First-principles data

Compound	Symmetry	Theory	Result
orthorhombic O$_3$SrZn$_2$	Cmc2$_1$, No. 36	HSE06	HSE06 conduction-band complexity factor 1; HSE06 conduction-band effective mass in the light-mass direction 0.34 mₑ; largest principal electron effective mass (HSE06) 0.34 mₑ; min[E$_{CB2}$(k) − E$_{CB1}$(k)] for k near the CBM (HSE06) 2.7 eV; assured N$_v$*K* for electrons (HSE06) 1; assured m*$_{DOS}$,e (HSE06) 0.33 mₑ
hexagonal AgSb$_3$Zr$_5$	P6$_3$/mcm, No. 193	r2SCAN	crystallographic density D$_x$ 7.99 g/cm^3; decomposition energy ΔE$_d$ (compound minus competing phases) -13 meV atom⁻¹; E$_{coh}$ 5.04 eV/atom; total DOS at the Fermi energy 0.49 per eV per atom